First-principles data

We ran DFT (r2SCAN) on Si-doped tetragonal Hf₀.₅Zr₀.₅O₂ (P42/nmc) with 6.25% of the cation sites substituted (coherent with the (111) plane of the polar phase at +3% biaxial strain, in its own most stable orientation, one SQS supercell (Hf₁₅Zr₁₅Si₂O₆₄)) (remark: not checked against measurements; the tetragonal cell is distorted, and is tetragonal only on average) and found that its average high-frequency dielectric constant ε∞ is 4.72.